First-principles data

rev-vdW-DF2//r²SCAN+rVV10 run on bare W(110), reaction Hf(NMe2)4 → C8H23HfN4* + H* (by C-H scission; Hf(NMe2)4 = tetrakis(dimethylamido)hafnium) at a full inhibitor layer of pentanenitrile (bound by BuCN → C5H8N* + ½ H2; 2.7 per nm²), 1.48 nm² cell (remark: not checked against measurements; a product has no bond to the surface, and might desorb) finished: reaction energy with the products still adsorbed, referenced to the separated reactants = 0.14 eV
transition-state theory on ωB97M-V//r²SCAN+rVV10 run on amorphous Si3N4 with 4.3×10¹⁴ cm⁻² NH2 and 4.3×10¹⁴ cm⁻² NH, reaction [C8H18O3P]* + Mo(CO)6 → [C8H18O3P]Mo(CO)5* + CO at a full inhibitor layer of octylphosphonic acid (bound by OctPO3H2 + NH2* → PC8H18O3* + NH3; 4.3 per nm²), 10 Pa gas pressure, 1.16 nm² cell (remark: not checked against measurements; from a constrained structure, not a true saddle; its edge-sharing tetrahedra may be unusually reactive; one patch of a glass that a learned potential made; the final products' energy is unknown; the slab has a lower form; with estimated vibrations) finished: log10(r_net / s⁻¹) per site at 150 °C, competing reactions neglected = -46.2, log10(r_net / s⁻¹) per site at 250 °C, competing reactions neglected = -37.4, log10(r_net / s⁻¹) per site at 350 °C, competing reactions neglected = -31.5
transition-state theory on HSE06-D3(BJ)//r²SCAN+rVV10 run on methyl-terminated amorphous SiO2 with residual OH (2.8 Si-CH3 and 1.4 OH per nm²), a model of SiOCH, bis(1-dimethylamino-2-propoxo)copper adsorbed on a full inhibitor layer of (dimethylamino)trimethylsilane (bound by SiMe3(NMe2) + H* → SiC3H9* + C2H7N; 0.7 per nm²), surface cell area 1.45 nm² (remark: not checked against measurements; one patch of a glass that a learned potential made; the slab may have a lower form; with estimated vibrations) finished: Arrhenius desorption activation energy of the intact molecule at 250 °C = 0.87 eV, log10 of the rate coefficient for molecular desorption in s⁻¹ at 150 °C = 8.6, log10 of the rate coefficient for molecular desorption in s⁻¹ at 250 °C = 10.7, log10 of the rate coefficient for molecular desorption in s⁻¹ at 350 °C = 12.0
HSE06-D3(BJ)//r²SCAN+rVV10 run on a-HfO2 with an OH site density of 6.7 sites/nm², reaction Hf(NEtMe)4 → HfC12H32N4(H)* (in which the surface's O-H bond parts, with what it took from the surface in brackets; Hf(NEtMe)4 = tetrakis(ethylmethylamido)hafnium), surface cell area 1.19 nm² (remark: r2SCAN+rVV10 missed its lab check on barriers; crowded by its periodic images; includes a rearrangement of the surface; one patch of a glass that a learned potential made) finished: activation energy Ea referenced to the adsorbed state = 0.50 eV
r²SCAN+rVV10 run on bare (0001) face of ruthenium, reaction HfCl4 → HfCl4* (between the inhibitors) at a full inhibitor layer of (dimethylamino)dimethyl(octyl)silane (bound by SiMe2(nOct)(NMe2) → SiC12H28N* + ½ H2; 1.9 per nm²), less one molecule per cell,, surface cell area 1.57 nm² (remark: not checked against measurements; the inhibitors move aside, over an unknown barrier; the reference layer relaxed to a lower form) finished: reaction energy with the products still adsorbed, referenced to the separated reactants = -3.06 eV
optB88-vdW//r²SCAN+rVV10 run on clean TiN(100) surface, reaction Ru(tmm)(CO)3 → Ru(tmm)(CO)2* + CO* (Ru(tmm)(CO)3 = tricarbonyl(trimethylenemethane)ruthenium) at a full inhibitor layer of octylphosphonic acid (bound by OctPO3H2 → PC8H18O3* + ½ H2; 5.0 per nm²), less one molecule per cell,, surface cell area 1.78 nm² (remark: not checked against measurements; from a constrained structure, not a true saddle) finished: TS energy relative to separated reactants = 2.87 eV, change in transition-state energy on inhibition, inhibited minus uninhibited, most favourable site on each surface = 3.44 eV
transition-state theory on ωB97M-V//r²SCAN+rVV10 run on amorphous Al2O3 with 7.2 OH per nm², H2 adsorbed on a full inhibitor layer of (dimethylamino)dimethyl(octyl)silane (bound by SiMe2(nOct)(NMe2) + H* → SiC10H23* + C2H7N; 2.7 per nm²), 1.11 nm² cell, gas at 10 Pa (remark: r2SCAN+rVV10 missed its lab check on layers' densities and losses; includes a surface proton's move; one patch of a glass that a learned potential made; the slab has a lower form) finished: common logarithm of the fraction of sites occupied by the intact molecule at equilibrium at 250 °C, disregarding reactions = -7.8
optB88-vdW//r²SCAN+rVV10 run on (0001) facet of wurtzite-type ZnO bearing 5.6 bridging hydroxyl (OH) groups per square nanometer, reaction [C6H5N]H* + Ru(EtCp)2 → [C6H5N]Ru(EtCp)* + EtCpH (Ru(EtCp)2 = bis(ethylcyclopentadienyl)ruthenium) at a full inhibitor layer of aniline (bound by aniline + OH* → C6H6N* + H2O; 4.9 per nm²), less one molecule per cell,, surface cell area 1.44 nm² (remark: not checked against measurements; from a constrained structure, not a true saddle; the polar slab has an unscreened field) finished: TS energy relative to separated reactants = 5.42 eV, activation energy Ea referenced to the adsorbed state = 6.32 eV
transition-state theory on r²SCAN+rVV10 run on bare (111) face of copper, bis(cyclopentadienyl)dimethylhafnium adsorbed on a full inhibitor layer of 3-hexyne (bound by hexyne → C6H9* + ½ H2; 2.7 per nm²), less one molecule per cell,, 10 Pa gas pressure, 1.48 nm² cell (remark: not checked against measurements; with estimated vibrations) finished: common logarithm of the fraction of sites occupied by the intact molecule at equilibrium at 250 °C, disregarding reactions = -5.2
rev-vdW-DF2//r²SCAN+rVV10 run on bare NiAl(110), reaction Ru(EtCp)2 → C14H17Ru* + H* (by C-H scission; Ru(EtCp)2 = bis(ethylcyclopentadienyl)ruthenium) at a full inhibitor layer of butanethiol (bound by BuSH → C4H9S* + ½ H2; 6.5 per nm²), less one molecule per cell,, 0.92 nm² cell (remark: not checked against measurements; the reference layer relaxed to a lower form) finished: reaction energy with the products still adsorbed, referenced to the separated reactants = 2.35 eV
r²SCAN+rVV10 run on amorphous MoO3 with 4.1 OH per nm² (a model of molybdenum's native oxide), carrying the product of O-H* + MoCl5 → O-MoCl4* + HCl (with that O pulled off the surface), reaction MoOCl4* + H2 → MoHCl4(OH)*, 1.46 nm² cell (remark: not checked against measurements; from a constrained structure, not a true saddle; one patch of a glass that a learned potential made; the precursor's own reaction is doubtful) finished: TS energy relative to separated reactants = 2.12 eV
transition-state theory on rev-vdW-DF2//r²SCAN+rVV10 run on bare (110) face of molybdenum, reaction Mo(cht)(CO)3 → Mo(cht)(CO)2* + CO* (Mo(cht)(CO)3 = tricarbonyl(cycloheptatriene)molybdenum) at a full inhibitor layer of aniline (bound by aniline → C6H6N* + ½ H2; 2.6 per nm²), 10 Pa gas pressure, 1.54 nm² cell (remark: not checked against measurements; from a constrained structure, not a true saddle; its electronic state is in doubt; the top is only an upper limit; the top may be a constrained point on the way into the layer; with estimated vibrations) finished: Arrhenius activation energy of the reaction from the adsorbed state at 250 °C = 2.55 eV, log10 of the rate constant from the adsorbed state in s⁻¹ at 250 °C = -14.9